Cu3Ti3NbO12 [R-3] by r2SCAN => volume per atom 11 Å^3/atom